Compound  Symmetry  Method  Result
zinc rhodium selenide ZnRh₂Se₄  No. 227  DFT-r2SCAN  band gap pressure coefficient 9.6 meV/GPa; calculated ∂E_g/∂(ln V) -0.92 eV; calculated dE_g^dir/d ln V -0.77 eV; hydrostatic bulk modulus 95.2 GPa
Hf₄Mn₃Rh intermetallic  No. 10  DFT-r2SCAN  formation energy per atom -0.2 eV/atom